Calculated properties

With r²SCAN ΔSCF, we obtain for Sc on Zr's site next to a vacancy of O in monoclinic ZrO2 [P21/c] (charge -1, on the O site with 4 Zr at 2.15 to 2.27 Å, atom: Sc with 6 O at 2.05 to 2.30 Å, part of the defect) (remark: such values missed their lab check, which had only other elements) a Sc 2p binding energy minus that of scandium substituting for zirconium in charge state -1 of -0.78 eV, an initial-state contribution to the Sc 2p core-level shift relative to substitutional Sc on the Zr site in charge state -1 of -0.20 eV and a final-state contribution to the Sc 2p core-level shift relative to Sc on the Zr site in charge state -1 of -0.58 eV.
With PBEsol ΔSCF on r²SCAN geometries, we obtain for a Sc–W defect pair (Sc_Hf–W_Hf) in monoclinic HfO2 (charge +1, atom: Sc with 7 O at 2.04 to 2.30 Å, part of the defect) (remark: such values missed their lab check, which had only other elements) a Sc 2p binding energy minus that of scandium substituting for hafnium in charge state -1 of 0.55 eV.